{"compound": "(100)-oriented BaLaNO surface", "space_group": "Pca2_1, #29", "system": "11.1 Å thick layer", "method": "HSE", "calculated band gap E_g [eV]": 1.36}
{"compound": "AsClSe", "space_group": "P6_3mc, #186", "system": "freestanding sheet, 5-layer", "method": "rVV10", "calculated band gap E_g [eV]": 0.00}
{"compound": "K2CuO2 (potassium copper oxide)", "system": "film with its surfaces parallel to the (110) planes, slab thickness of about 11 Å, indexed in the ordered cell, Cu atoms nearest the surface replaced with Ni", "method": "HSE", "remark": "doubtful", "calculated band gap E_g [eV]": 2.13}
{"compound": "intermetallic PdAu4In", "system": "film with its surfaces parallel to the (100) planes, ~9 Å thick, indexed on the ordered crystal's axes", "method": "HSE", "calculated band gap E_g [eV]": 0.00}
{"compound": "ordered Cd0.5Zn0.5S", "space_group": "I-42d, #122", "method": "HSE12s", "calculated band gap E_g [eV]": 2.72}
{"compound": "TaNiSi (tantalum nickel silicide)", "space_group": "P-62m, #189", "system": "(10-10) surface, 21.2 Å thick layer", "method": "HISS", "calculated band gap E_g [eV]": 0.00}
{"compound": "Ti2V4W3", "space_group": "P-3m1", "system": "(0001) surface, 8.0 Å film", "method": "HSEsol", "calculated band gap E_g [eV]": 0.00}
{"compound": "intermetallic Ta4Nb2Mo", "space_group": "Cmmm, #65", "method": "HSE12s+SOC", "calculated band gap E_g [eV]": 0.00}
{"compound": "(11-20)-oriented Cd3HgS2Te2 surface", "space_group": "P3m1, #156", "system": "8.7 Å thick layer", "method": "r2SCAN+D3(BJ)", "calculated band gap E_g [eV]": 1.67}
{"compound": "Zr3AlN", "system": "(110) film, about 10 Å thick, with Zn for the outermost Al", "method": "HSE", "calculated band gap E_g [eV]": 0.00}
{"compound": "intermetallic Y3Zn2Ga", "space_group": "P4/mmm, #123", "method": "WC", "calculated band gap E_g [eV]": 0.00}
{"compound": "(11-20)-oriented Ge2HfO6Ti surface", "space_group": "R3m, #160", "system": "5.6 Å thick layer", "method": "HSE", "calculated band gap E_g [eV]": 3.91}